Ga3PAs2 (space group C2/m), C2/m order with 50% unlike pairs | BEEF-vdW | density of states within about 0.4 eV of the Fermi level 0.490 states/eV per atom | energy relative to the C2/m order with 56% unlike pairs -4.811 meV/atom
monoclinic ordered NbMo2.5W2.5 (space group #13) | r2SCAN+SOC | density of states within about 0.4 eV of the Fermi level 0.450 states/eV per atom
orthorhombic PbAuZr (space group #62) | r²SCAN | density of states within about 0.4 eV of the Fermi level 0.433 states/eV per atom
orthorhombic Y4GeBiSe2 (space group #74), 0.5 GPa | GGA-PBEsol | density of states within about 0.4 eV of the Fermi level 0.288 states/eV per atom
tetragonal CuAg2BaF8 (space group #82), 5 GPa | GGA-PBEsol | density of states within about 0.4 eV of the Fermi level 0.287 states/eV per atom | spin polarisation near the Fermi level 30.96 % | largest spin moment on one atom 0.511 μB
orthorhombic CuPtFe (space group #44), collinear up-up-down state | MS-PBEl | density of states within about 0.4 eV of the Fermi level 0.675 states/eV per atom | spin polarisation near the Fermi level -10.29 % | largest spin moment on one atom 3.097 μB | energy relative to the parallel start 145.1 meV per Fe atom
tetragonal ordered Ta0.5Nb0.5Au4Ag (space group #123), +1.5% [001] uniaxial strain | r²SCAN | density of states within about 0.4 eV of the Fermi level 0.441 states/eV per atom
orthorhombic RuZrSi (space group #62) | r2SCAN+SOC | density of states within about 0.4 eV of the Fermi level 0.434 states/eV per atom